{"formula": "C2H12F6N2Si", "sg": "C2/c", "xc": "r2SCAN+rVV10", "mean atomic volume [Å^3/atom]": 8.8}